DFT results

[r2SCAN+rVV10] F/Ag(100) with 6.0 F atoms nm⁻² adsorbed on the originally clean surface, 1.33 nm² slab cell (remark: this method missed its lab check on level shifts): work function = 5.97 eV, change in work function from the unmodified surface = 1.69 eV
[rev-vdW-DF2//r2SCAN+rVV10] Cl/Au(100) with 0.7 Cl atoms nm⁻² adsorbed on the originally clean surface, 1.34 nm² slab cell (remark: r2SCAN+rVV10 missed its lab check on level shifts): work function = 5.51 eV, change in work function from the unmodified surface = 0.20 eV
[RPBE on rescaled r2SCAN geometries] Os2Al3 in I4/mmm, free-standing 0.99 nm diameter [110] nanowire, 25 atoms per repeat, as Al15Os10 (remark: this method missed its lab check on elements' work functions; partly reconstructed from the ideal cut): work function = 4.27 eV
[rev-vdW-DF2] an adlayer of atomic Cu on Al/Cu-terminated θ-CuAl2(101), 1.41 nm² cell (remark: the surface itself rearranges; at best metastable in rev-vdW-DF2; lies above a mixture of thinner and denser layers in rev-vdW-DF2; may be far too high, as forms that rebuild the surface were set aside): work function (14.9 per nm²) = 4.57 eV, mean Bader charge per adsorbate (14.9 per nm²) = -0.71 e, work function (21.3 per nm²) = 4.92 eV, mean Bader charge per adsorbate (21.3 per nm²) = -0.60 e